DFT results

compound  system  theory  remark  result
unsupported 8-cation-layer HfO2 (112) slab cleaved from the tetragonal P42/nmc phase  indexed on a 3.6 × 3.6 × 5.2 Å cell, with 1 NH3 taken up on each face per 36 Å² cell  r2SCAN+rVV10  not checked against measurements; it may have no barrier to the lower form; only metastable  abs. IP polar displacement, cations vs. anions, film center 0.021 Å; out-of-plane polar displacement of cations relative to anions at the film centre (magnitude) 0.006 Å
the reaction Co(CH2CCH2)(CO)3* → Co(CO)3* + CH2CCH2* on Co(0001)  -  optB88-vdW//rev-vdW-DF2  the same calculation in rev-vdW-DF2 missed its lab check  intrinsic activation energy of the surface step, from the adsorbed reactant 0.40 eV